Computed values

Crystal  Symmetry  System  Functional  Spectral reflectance at 589 nm [%]  n(589 nm)  Extinction coefficient k at 589 nm  n(193 nm)  Extinction coefficient k at 193 nm
BaIrPb  P4/nmm, no. 129  at 6 GPa  r²SCAN  51.57  3.025  2.964  1.832  1.919
PdPb  Pnma, no. 62  on the lattice of PdSn  r²SCAN  66.50  2.623  4.266  1.080  1.984